| formula | symmetry | system | method | result |
|---|---|---|---|---|
| Ca₃In₁₂Sn | #123 | substitutional Tl on the In site (site 1 of 5), substitution level 1/24 | r2SCAN | lattice constant a 4.656 Å; lattice constant c 19.32 Å; mean distance from the doped site to its 12 nearest neighbours 3.347 Å; change in volume per atom 0.483 % |
| SnPtS₄ | #164 | substitutional Se on the S site (site 1 of 4), substitution level 1/24 | r2SCAN+D3(BJ) | lattice constant a 3.607 Å; lattice constant c 22.14 Å; mean distance from the doped site to its 3 nearest neighbours 2.663 Å; change in volume per atom 0.570 % |